compound & symmetry & system & functional & result \\
\hline
LiNbO3-type ZnTiO$_3$ & R3c, no. 161 & substitutional vanadium on the Ti site, site fraction 1/8 & GGA-PBEsol & substitution energy 2.56 eV \\
NbWSi$_2$C$_4$ & P3m1, no. 156 & (11-20) face, 7.8-Å-thick slab & HISS & calculated band-gap energy 0.00 eV \\
Na$_2$Li$_2$V$_4$Se$_5$S$_3$ & Cm, no. 8 & - & r²SCAN & enthalpy of formation -1.11 eV atom⁻¹ \\
SnSe & I4/mmm, no. 139 & - & r²SCAN & a 4.270 Å; unit cell dimension c 13.04 Å \\